Relaxed structures from a DFT study of these cases, among others:
- the reaction O(surface) + 2 HCl(g) → 2 Cl(surface) + H2O(g) on initially bare α-MoO3(010), after replacing 0.8 O per nm² by 2 Cl each
- the reaction O(surface) + Cl2(g) → 2 Cl(surface) + 1/2 O2(g) on initially bare α-MoO3(010), after replacing 0.8 O per nm² by 2 Cl each
- the reaction O(surface) + 2 HCl(g) → 2 Cl(surface) + H2O(g) on initially bare α-MoO3(010), after replacing 1.5 O per nm² by 2 Cl each
- the reaction O(surface) + Cl2(g) → 2 Cl(surface) + 1/2 O2(g) on initially bare α-MoO3(010), after replacing 1.5 O per nm² by 2 Cl each
- the reaction O(surface) + 2 HCl(g) → 2 Cl(surface) + H2O(g) on initially bare α-MoO3(010), after replacing 3.1 O per nm² by 2 Cl each
- the reaction O(surface) + Cl2(g) → 2 Cl(surface) + 1/2 O2(g) on initially bare α-MoO3(010), after replacing 3.1 O per nm² by 2 Cl each
- the reaction O(surface) + 2 HCl(g) → 2 Cl(surface) + H2O(g) on initially bare α-MoO3(010), after replacing 5.4 O per nm² by 2 Cl each
- the reaction O(surface) + Cl2(g) → 2 Cl(surface) + 1/2 O2(g) on initially bare α-MoO3(010), after replacing 5.4 O per nm² by 2 Cl each

They can include metastable forms and reference structures, such as a clean host or a free molecule. Learned potentials proposed many of the starting structures, and made any amorphous part.

The surface at one coverage (Cl2Mo18O53), relaxed in r2SCAN+rVV10 with the first 27 atoms held:
73
Lattice="11.0355 0 0 0 11.7096 0 0 0 26" pbc="T T F"
O 2.753 3.767 2
O 6.432 3.767 2
O 10.111 3.767 2
O 2.753 7.671 2
O 6.432 7.671 2
O 10.111 7.671 2
O 2.753 11.574 2
O 6.432 11.574 2
O 10.111 11.574 2
Mo 2.754 3.602 3.657
Mo 6.432 3.602 3.657
Mo 10.111 3.602 3.657
Mo 2.754 7.505 3.657
Mo 6.432 7.505 3.657
Mo 10.111 7.505 3.657
Mo 2.754 11.409 3.657
Mo 6.432 11.409 3.657
Mo 10.111 11.409 3.657
O 2.754 1.868 3.876
O 6.432 1.868 3.876
O 10.111 1.868 3.876
O 2.754 5.771 3.876
O 6.432 5.771 3.876
O 10.111 5.771 3.876
O 2.754 9.674 3.876
O 6.432 9.674 3.876
O 10.111 9.674 3.876
O 8.283 3.882 4.07
O 8.272 0.008 4.207
O 4.576 3.912 4.178
O 0.916 7.798 4.208
O 4.594 7.799 4.195
O 8.273 7.788 4.216
O 0.91 11.703 4.196
O 4.591 11.7 4.186
O 0.922 3.936 4.256
O 2.734 3.895 5.905
O 6.432 0.022 6.017
O 10.093 0.088 6.043
O 6.35 3.884 6.028
O 10.228 3.869 6.048
O 2.748 7.845 6.027
O 10.121 7.812 6.008
O 2.748 11.664 6.032
O 6.451 7.74 6.057
O 0.986 2.034 6.336
O 4.55 2.012 6.3
O 4.634 9.818 6.333
Mo 0.856 4.193 6.421
O 0.919 5.916 6.369
O 4.528 5.947 6.373
O 8.27 9.838 6.355
O 0.873 9.868 6.369
O 8.161 2.152 6.473
Mo 4.495 4.2 6.53
O 8.454 5.8 6.484
Mo 0.914 8.133 6.545
Mo 0.914 0.306 6.574
Mo 4.588 0.287 6.553
Mo 8.252 0.418 6.568
Mo 4.607 8.086 6.58
Mo 8.284 8.12 6.563
Mo 7.798 4.373 7.215
O 4.598 0.147 8.215
O 0.908 0.175 8.236
O 8.248 0.153 8.214
O 4.328 3.933 8.168
O 0.908 7.907 8.198
O 8.302 7.931 8.221
O 4.587 7.956 8.239
O 6.775 5.057 8.338
Cl 1.195 3.938 8.615
Cl 9.089 3.432 8.857

The surface at one coverage (Cl4Mo18O52), relaxed in r2SCAN+rVV10 with the first 27 atoms held:
74
Lattice="11.0355 0 0 0 11.7096 0 0 0 26" pbc="T T F"
O 2.753 3.767 2
O 6.432 3.767 2
O 10.111 3.767 2
O 2.753 7.671 2
O 6.432 7.671 2
O 10.111 7.671 2
O 2.753 11.574 2
O 6.432 11.574 2
O 10.111 11.574 2
Mo 2.754 3.602 3.657
Mo 6.432 3.602 3.657
Mo 10.111 3.602 3.657
Mo 2.754 7.505 3.657
Mo 6.432 7.505 3.657
Mo 10.111 7.505 3.657
Mo 2.754 11.409 3.657
Mo 6.432 11.409 3.657
Mo 10.111 11.409 3.657
O 2.754 1.868 3.876
O 6.432 1.868 3.876
O 10.111 1.868 3.876
O 2.754 5.771 3.876
O 6.432 5.771 3.876
O 10.111 5.771 3.876
O 2.754 9.674 3.876
O 6.432 9.674 3.876
O 10.111 9.674 3.876
O 4.586 11.663 4.062
O 8.287 0.023 4.23
O 0.91 3.895 4.201
O 4.592 3.883 4.177
O 8.273 3.897 4.212
O 0.912 7.801 4.196
O 4.592 7.824 4.211
O 8.267 7.8 4.199
O 0.92 11.699 4.251
O 10.058 0.001 5.915
O 10.096 3.876 6.02
O 6.436 4.003 6.028
O 2.732 7.789 6.048
O 10.104 7.761 6.018
O 6.565 11.569 6.006
O 2.746 3.915 6.058
O 6.427 7.848 6.059
O 4.578 5.932 6.16
O 0.918 2.009 6.346
O 8.185 2 6.324
O 0.89 5.908 6.332
Mo 8.176 0.275 6.424
O 8.289 5.956 6.391
O 0.818 9.807 6.397
O 8.353 9.814 6.38
Mo 8.255 4.213 6.546
O 2.659 11.566 6.47
Mo 0.751 0.286 6.602
Cl 4.751 1.815 6.609
Mo 0.898 4.176 6.567
Mo 4.57 4.218 6.621
Mo 4.594 7.982 6.591
Mo 0.895 8.066 6.577
Mo 8.294 8.084 6.599
O 4.468 9.774 6.653
Mo 3.623 11.085 8.007
O 0.476 0.161 8.245
O 0.883 4.017 8.228
O 8.259 3.963 8.197
O 4.599 7.636 8.219
O 0.858 7.851 8.229
O 4.545 4.333 8.28
O 8.288 7.943 8.26
Cl 8.499 0.118 8.635
O 2.656 9.96 8.736
Cl 5.602 10.67 9.046
Cl 3.197 1.131 9.362

The surface at one coverage (Cl4Mo18O52), relaxed in r2SCAN+rVV10 with the first 27 atoms held:
74
Lattice="11.0355 0 0 0 11.7096 0 0 0 26" pbc="T T F"
O 2.753 3.767 2
O 6.432 3.767 2
O 10.111 3.767 2
O 2.753 7.671 2
O 6.432 7.671 2
O 10.111 7.671 2
O 2.753 11.574 2
O 6.432 11.574 2
O 10.111 11.574 2
Mo 2.754 3.602 3.657
Mo 6.432 3.602 3.657
Mo 10.111 3.602 3.657
Mo 2.754 7.505 3.657
Mo 6.432 7.505 3.657
Mo 10.111 7.505 3.657
Mo 2.754 11.409 3.657
Mo 6.432 11.409 3.657
Mo 10.111 11.409 3.657
O 2.754 1.868 3.876
O 6.432 1.868 3.876
O 10.111 1.868 3.876
O 2.754 5.771 3.876
O 6.432 5.771 3.876
O 10.111 5.771 3.876
O 2.754 9.674 3.876
O 6.432 9.674 3.876
O 10.111 9.674 3.876
O 8.27 11.668 4.057
O 0.925 0.035 4.231
O 4.592 0.004 4.212
O 0.911 3.896 4.205
O 4.589 3.908 4.18
O 8.269 3.885 4.191
O 0.907 7.786 4.179
O 4.604 7.8 4.186
O 8.272 7.828 4.271
O 2.711 11.651 5.893
O 10.236 0.013 6
O 10.123 3.865 6.03
O 2.721 3.98 6.006
O 2.756 7.786 6.037
O 6.463 7.798 6.034
O 10.099 7.757 6.011
O 6.406 3.894 6.068
O 8.265 5.874 6.195
O 6.336 0.145 6.308
O 4.608 5.954 6.298
O 0.906 9.784 6.253
O 4.588 9.822 6.336
Mo 0.854 0.269 6.431
O 0.971 1.995 6.448
O 4.425 2.109 6.364
O 0.871 5.953 6.375
O 8.22 2.038 6.484
Mo 8.288 8.047 6.453
O 8.327 9.714 6.477
Mo 4.482 0.358 6.565
Mo 0.906 4.209 6.569
Mo 4.579 4.215 6.582
Mo 8.275 4.166 6.57
Mo 0.931 8.076 6.562
Mo 4.592 8.101 6.568
Mo 7.5 0.996 7.749
O 4.233 0.128 8.199
O 0.919 4.019 8.225
O 4.521 4.141 8.243
O 8.331 4.207 8.236
O 4.607 7.938 8.226
O 0.902 8.007 8.229
O 6.416 1.997 8.509
Cl 8.334 7.595 8.631
Cl 1.136 11.511 8.599
Cl 7.098 10.694 8.889
Cl 9.324 1.245 9.111

The surface at one coverage (Cl8Mo18O50), relaxed in r2SCAN+rVV10 with the first 27 atoms held:
76
Lattice="11.0355 0 0 0 11.7096 0 0 0 26" pbc="T T F"
O 2.753 3.767 2
O 6.432 3.767 2
O 10.111 3.767 2
O 2.753 7.671 2
O 6.432 7.671 2
O 10.111 7.671 2
O 2.753 11.574 2
O 6.432 11.574 2
O 10.111 11.574 2
Mo 2.754 3.602 3.657
Mo 6.432 3.602 3.657
Mo 10.111 3.602 3.657
Mo 2.754 7.505 3.657
Mo 6.432 7.505 3.657
Mo 10.111 7.505 3.657
Mo 2.754 11.409 3.657
Mo 6.432 11.409 3.657
Mo 10.111 11.409 3.657
O 2.754 1.868 3.876
O 6.432 1.868 3.876
O 10.111 1.868 3.876
O 2.754 5.771 3.876
O 6.432 5.771 3.876
O 10.111 5.771 3.876
O 2.754 9.674 3.876
O 6.432 9.674 3.876
O 10.111 9.674 3.876
O 4.595 3.877 4.029
O 4.601 11.662 4.024
O 0.879 0.018 4.192
O 8.3 0.029 4.242
O 0.888 3.929 4.229
O 8.299 3.935 4.237
O 0.916 7.791 4.209
O 8.263 7.785 4.21
O 4.596 7.8 4.278
O 2.597 0.052 5.932
O 10.099 3.941 5.932
O 6.605 0.059 5.994
O 2.624 3.908 5.973
O 6.584 3.921 5.97
O 2.771 7.774 5.973
O 6.402 7.778 6.04
O 10.105 7.821 6.012
O 10.124 11.632 5.959
O 0.786 2.044 6.336
O 0.886 5.896 6.326
Mo 8.256 0.303 6.431
O 8.392 2.023 6.374
Mo 0.976 4.17 6.411
Mo 8.229 4.205 6.416
O 8.292 5.935 6.397
O 8.264 9.82 6.385
Mo 0.967 0.314 6.459
Mo 0.916 8.066 6.532
Mo 4.579 8.233 6.488
O 0.933 9.804 6.48
Mo 8.267 8.096 6.57
O 4.576 9.894 6.602
O 4.498 7.691 8.119
O 0.953 7.729 8.166
O 8.292 7.902 8.228
O 1.07 0.172 8.255
Cl 0.908 3.917 8.646
Cl 8.299 3.885 8.643
Cl 8.42 0.093 8.665
Cl 3.843 0.469 8.8
Cl 5.954 9.783 9.656
Mo 2.094 11.004 9.739
O 3.105 9.522 9.858
Cl 0.098 9.875 9.98
Cl 6.085 6.585 10.444
Cl 2.787 6.693 10.419
Mo 4.494 8.205 10.452
O 2.076 0.073 11.204
O 4.511 8.611 12.055

The surface at one coverage (Cl8Mo18O50), relaxed in r2SCAN+rVV10 with the first 27 atoms held:
76
Lattice="11.0355 0 0 0 11.7096 0 0 0 26" pbc="T T F"
O 2.753 3.767 2
O 6.432 3.767 2
O 10.111 3.767 2
O 2.753 7.671 2
O 6.432 7.671 2
O 10.111 7.671 2
O 2.753 11.574 2
O 6.432 11.574 2
O 10.111 11.574 2
Mo 2.754 3.602 3.657
Mo 6.432 3.602 3.657
Mo 10.111 3.602 3.657
Mo 2.754 7.505 3.657
Mo 6.432 7.505 3.657
Mo 10.111 7.505 3.657
Mo 2.754 11.409 3.657
Mo 6.432 11.409 3.657
Mo 10.111 11.409 3.657
O 2.754 1.868 3.876
O 6.432 1.868 3.876
O 10.111 1.868 3.876
O 2.754 5.771 3.876
O 6.432 5.771 3.876
O 10.111 5.771 3.876
O 2.754 9.674 3.876
O 6.432 9.674 3.876
O 10.111 9.674 3.876
O 8.272 3.882 4.015
O 8.274 11.656 4.026
O 0.947 0.042 4.236
O 4.564 0.035 4.228
O 4.571 3.907 4.246
O 0.913 7.789 4.176
O 4.596 7.792 4.177
O 0.914 3.892 4.301
O 8.274 7.791 4.293
O 2.764 11.675 5.946
O 6.292 0.04 5.953
O 10.266 0.09 5.967
O 2.802 3.898 5.963
O 6.373 3.9 6.01
O 2.751 7.787 5.995
O 6.427 7.796 5.98
O 10.138 7.766 5.982
O 0.929 9.833 6.244
O 4.603 5.931 6.33
O 4.57 9.81 6.285
Mo 0.88 0.284 6.431
Mo 4.649 0.269 6.43
O 0.969 5.911 6.408
O 1.042 2.011 6.503
O 4.524 1.996 6.461
Cl 9.826 3.825 6.514
Mo 4.736 4.201 6.467
Mo 0.919 8.119 6.524
Mo 4.599 8.089 6.53
Mo 8.281 8.064 6.543
Mo 1.1 4.202 6.638
O 8.3 9.655 7.076
O 8.279 7.107 7.926
O 4.608 4.024 8.245
O 4.59 7.946 8.195
O 0.934 8.035 8.193
O 1.344 4.063 8.318
Cl 0.942 11.536 8.629
Cl 4.623 11.557 8.636
O 5.773 5.801 9.939
Cl 6.441 2.774 10.084
Mo 4.871 4.434 10.185
O 3.093 5.089 10.176
Cl 2.992 2.33 10.299
Cl 0.116 5.958 10.289
Cl 10.891 2.627 10.522
Mo 1.484 4.214 10.683
O 1.651 4.292 12.329
Cl 4.864 4.353 12.456

The surface at one coverage (Cl14Mo18O47), relaxed in r2SCAN+rVV10 with the first 27 atoms held:
79
Lattice="11.0355 0 0 0 11.7096 0 0 0 26" pbc="T T F"
O 2.753 3.767 2
O 6.432 3.767 2
O 10.111 3.767 2
O 2.753 7.671 2
O 6.432 7.671 2
O 10.111 7.671 2
O 2.753 11.574 2
O 6.432 11.574 2
O 10.111 11.574 2
Mo 2.754 3.602 3.657
Mo 6.432 3.602 3.657
Mo 10.111 3.602 3.657
Mo 2.754 7.505 3.657
Mo 6.432 7.505 3.657
Mo 10.111 7.505 3.657
Mo 2.754 11.409 3.657
Mo 6.432 11.409 3.657
Mo 10.111 11.409 3.657
O 2.754 1.868 3.876
O 6.432 1.868 3.876
O 10.111 1.868 3.876
O 2.754 5.771 3.876
O 6.432 5.771 3.876
O 10.111 5.771 3.876
O 2.754 9.674 3.876
O 6.432 9.674 3.876
O 10.111 9.674 3.876
O 0.904 3.864 4.015
O 0.924 7.752 4.024
O 0.94 11.686 4.008
O 8.242 11.686 4.045
O 8.237 7.846 4.227
O 4.61 3.874 4.279
O 8.25 3.897 4.305
O 4.631 7.822 4.265
O 4.574 0.012 4.409
O 9.994 7.916 5.901
O 6.448 0.073 5.982
O 6.505 3.782 6.032
O 10.026 3.883 6.046
O 2.933 7.817 6.03
O 6.467 7.771 5.959
O 10.293 0.003 6.142
O 8.283 5.917 6.309
Mo 8.381 4.229 6.439
O 4.723 5.899 6.381
Mo 4.586 8.074 6.444
Mo 8.336 8.2 6.357
O 4.721 9.797 6.431
O 8.223 9.875 6.386
Mo 4.842 0.275 6.535
Cl 2.456 3.878 6.476
Cl 2.473 11.611 6.48
O 4.667 1.992 6.585
Mo 4.768 4.191 6.681
O 8.403 1.931 6.759
Mo 9.521 0.808 7.425
O 8.507 7.833 8.239
O 4.934 4.096 8.34
O 10.729 1.692 8.414
Cl 0.357 8.34 8.406
Cl 8.131 4.184 8.688
Cl 4.753 7.784 8.682
Cl 5.056 11.55 8.745
Cl 8.562 11.182 8.973
Cl 2.462 1.857 9.33
O 0.377 4.118 9.485
Mo 9.559 8.014 9.746
Mo 0.447 2.573 10.064
O 9.811 6.482 10.32
O 0.41 0.214 10.741
Cl 2.385 9.597 10.799
O 10.574 9.189 10.945
Cl 9.407 2.275 10.992
Cl 7.765 8.692 11.01
Mo 0.481 10.536 11.703
Cl 1.289 2.947 12.137
Cl 9.694 10.946 13.048
Cl 1.756 10.931 13.565

The surface at one coverage (Cl14Mo18O47), relaxed in r2SCAN+rVV10 with the first 27 atoms held:
79
Lattice="11.0355 0 0 0 11.7096 0 0 0 26" pbc="T T F"
O 2.753 3.767 2
O 6.432 3.767 2
O 10.111 3.767 2
O 2.753 7.671 2
O 6.432 7.671 2
O 10.111 7.671 2
O 2.753 11.574 2
O 6.432 11.574 2
O 10.111 11.574 2
Mo 2.754 3.602 3.657
Mo 6.432 3.602 3.657
Mo 10.111 3.602 3.657
Mo 2.754 7.505 3.657
Mo 6.432 7.505 3.657
Mo 10.111 7.505 3.657
Mo 2.754 11.409 3.657
Mo 6.432 11.409 3.657
Mo 10.111 11.409 3.657
O 2.754 1.868 3.876
O 6.432 1.868 3.876
O 10.111 1.868 3.876
O 2.754 5.771 3.876
O 6.432 5.771 3.876
O 10.111 5.771 3.876
O 2.754 9.674 3.876
O 6.432 9.674 3.876
O 10.111 9.674 3.876
O 8.274 3.865 4
O 8.281 7.772 4.005
O 8.278 11.664 4.009
O 4.562 3.922 4.24
O 0.937 0.004 4.315
O 0.927 3.881 4.285
O 0.934 7.82 4.282
O 4.576 7.803 4.264
O 4.571 11.678 4.282
O 6.388 3.944 5.938
O 10.148 0.098 5.973
O 2.819 3.853 6.017
O 2.694 7.778 6.007
O 10.169 7.765 6.006
O 2.686 11.667 6.045
O 4.568 1.966 6.285
O 0.99 5.921 6.419
Cl 6.73 7.887 6.44
O 0.873 9.78 6.386
Mo 0.748 0.271 6.454
O 0.971 1.979 6.538
Cl 9.83 3.855 6.487
Mo 4.761 4.189 6.468
O 4.577 5.927 6.458
Mo 0.765 8.051 6.452
Cl 6.703 11.563 6.5
O 4.434 9.842 6.567
Mo 4.411 0.293 6.671
Mo 1.109 4.202 6.682
Mo 4.41 8.092 6.702
O 4.856 3.804 8.207
O 1.306 4.072 8.337
O 4.243 7.853 8.345
O 4.24 0.337 8.374
Cl 7.449 2.631 8.609
Cl 0.835 7.824 8.695
Cl 0.661 11.513 8.656
Cl 6.883 5.925 9.078
Mo 5.862 3.551 9.985
Cl 9.682 4.687 10.118
Cl 6.433 11.1 10.094
Cl 3.281 9.978 10.395
O 5.293 1.981 10.547
Cl 2.547 1.509 10.672
Cl 4.047 4.76 10.714
O 8.916 7.536 10.735
Mo 4.4 0.181 10.78
Mo 8.187 6.1 11.112
O 6.936 4.088 11.215
Cl 6.282 6.926 12.08
O 4.593 0.063 12.416
Cl 9.017 5.58 13.157

The surface at one coverage (Cl18Mo18O45), relaxed in r2SCAN+rVV10 with the first 27 atoms held:
81
Lattice="11.0355 0 0 0 11.7096 0 0 0 26" pbc="T T F"
O 2.753 3.767 2
O 6.432 3.767 2
O 10.111 3.767 2
O 2.753 7.671 2
O 6.432 7.671 2
O 10.111 7.671 2
O 2.753 11.574 2
O 6.432 11.574 2
O 10.111 11.574 2
Mo 2.754 3.602 3.657
Mo 6.432 3.602 3.657
Mo 10.111 3.602 3.657
Mo 2.754 7.505 3.657
Mo 6.432 7.505 3.657
Mo 10.111 7.505 3.657
Mo 2.754 11.409 3.657
Mo 6.432 11.409 3.657
Mo 10.111 11.409 3.657
O 2.754 1.868 3.876
O 6.432 1.868 3.876
O 10.111 1.868 3.876
O 2.754 5.771 3.876
O 6.432 5.771 3.876
O 10.111 5.771 3.876
O 2.754 9.674 3.876
O 6.432 9.674 3.876
O 10.111 9.674 3.876
O 0.904 3.866 4.066
O 4.605 3.864 4.085
O 0.9 7.77 4.077
O 4.602 7.767 4.079
O 0.902 11.675 4.068
O 4.604 11.669 4.083
O 8.281 3.902 4.4
O 8.284 7.802 4.405
O 8.282 11.705 4.4
O 6.383 0.031 6.01
O 6.387 3.893 6.015
O 6.375 7.807 5.996
Cl 10.358 3.889 6.445
Mo 7.991 0.297 6.535
O 8.146 2.007 6.499
Mo 7.991 4.196 6.534
O 8.092 5.909 6.519
Cl 10.333 7.749 6.508
Mo 7.971 8.1 6.542
O 8.082 9.813 6.516
Cl 10.344 11.597 6.467
O 2.179 1.822 6.574
O 1.875 5.88 6.73
O 1.909 9.79 6.779
Cl 4.652 5.991 8.04
Cl 4.715 9.796 8.061
Mo 2.556 1.759 8.197
Cl 4.788 2.175 8.233
Mo 2.422 5.634 8.29
Mo 2.476 9.566 8.336
O 2.458 3.888 8.443
O 2.607 0.055 8.538
O 2.409 7.841 8.556
Cl 7.855 0.021 8.774
Cl 7.895 3.877 8.771
Cl 7.804 7.807 8.778
Cl 0.316 1.997 9.014
O 0.793 5.901 9.359
O 0.866 10.034 9.422
Cl 3.029 5.878 10.941
Cl 2.899 2.033 10.997
Cl 3.083 9.81 11.004
Mo 0.598 6.246 11.146
O 0.632 7.954 11.088
Mo 0.663 10.194 11.219
O 0.619 4.064 11.338
O 0.7 0.185 11.421
Cl 9.413 5.931 11.351
Cl 9.473 9.866 11.354
Cl 9.449 1.948 11.663
Mo 0.656 2.376 11.704
O 0.977 2.3 13.337
Cl 1.101 6.104 13.377
Cl 1.117 9.691 13.405

The surface at one coverage (Cl18Mo18O45), relaxed in r2SCAN+rVV10 with the first 27 atoms held:
81
Lattice="11.0355 0 0 0 11.7096 0 0 0 26" pbc="T T F"
O 2.753 3.767 2
O 6.432 3.767 2
O 10.111 3.767 2
O 2.753 7.671 2
O 6.432 7.671 2
O 10.111 7.671 2
O 2.753 11.574 2
O 6.432 11.574 2
O 10.111 11.574 2
Mo 2.754 3.602 3.657
Mo 6.432 3.602 3.657
Mo 10.111 3.602 3.657
Mo 2.754 7.505 3.657
Mo 6.432 7.505 3.657
Mo 10.111 7.505 3.657
Mo 2.754 11.409 3.657
Mo 6.432 11.409 3.657
Mo 10.111 11.409 3.657
O 2.754 1.868 3.876
O 6.432 1.868 3.876
O 10.111 1.868 3.876
O 2.754 5.771 3.876
O 6.432 5.771 3.876
O 10.111 5.771 3.876
O 2.754 9.674 3.876
O 6.432 9.674 3.876
O 10.111 9.674 3.876
O 0.915 3.86 4.195
O 4.593 3.858 4.195
O 8.272 3.86 4.195
O 0.915 7.763 4.195
O 4.593 7.762 4.195
O 8.272 7.764 4.195
O 0.915 11.667 4.195
O 4.593 11.665 4.195
O 8.272 11.667 4.195
Cl 4.498 1.839 6.841
Cl 0.824 1.903 6.843
Cl 8.169 1.918 6.844
Cl 4.497 5.741 6.841
Cl 0.824 5.806 6.843
Cl 8.169 5.82 6.844
Cl 4.498 9.644 6.84
Cl 0.824 9.71 6.842
Cl 8.169 9.724 6.844
O 0.666 0.03 9.107
O 8.007 0.06 9.106
Mo 4.249 1.52 9.11
O 2.527 1.825 9.106
O 9.884 1.934 9.105
O 6.195 1.953 9.104
Mo 0.574 2.232 9.11
Mo 7.918 2.26 9.109
O 4.337 3.722 9.108
O 0.666 3.933 9.107
O 8.008 3.963 9.106
Mo 4.249 5.423 9.11
O 2.527 5.728 9.106
O 9.884 5.838 9.104
O 6.195 5.856 9.104
Mo 0.574 6.136 9.109
Mo 7.918 6.163 9.108
O 4.337 7.625 9.108
O 0.666 7.836 9.107
O 8.007 7.866 9.106
Mo 4.249 9.326 9.109
O 2.527 9.631 9.106
O 9.884 9.741 9.104
O 6.195 9.759 9.104
Mo 0.574 10.039 9.109
Mo 7.918 10.067 9.108
O 4.337 11.528 9.108
Cl 4.5 1.838 11.376
Cl 0.822 1.906 11.374
Cl 8.167 1.921 11.371
Cl 4.499 5.742 11.376
Cl 0.821 5.81 11.374
Cl 8.167 5.825 11.371
Cl 4.499 9.645 11.376
Cl 0.822 9.713 11.374
Cl 8.167 9.727 11.371
